First-principles data

| Formula | System | Method | Remark | Ionisation energy on the higher-vacuum-level side [eV] | Electron affinity χ on the side with the higher vacuum level [eV] |
|---|---|---|---|---|---|
| freestanding Hf$_{0.5}$Zr$_{0.5}$O$_2$ membrane with (101) faces and 5 cation layers, derived from the tetragonal P42/nmc polymorph | indexed on a 3.6 × 3.6 × 5.2 Å cell, Hf and Zr in alternate planes, with 3 NH3 taken up on each face per 45 Å² cell | r2SCAN+rVV10 | not checked against measurements; it may have no barrier to the lower form; sensitive to the arrangement of H; only metastable; the k-mesh can miss a band edge | 4.41 | 0.69 |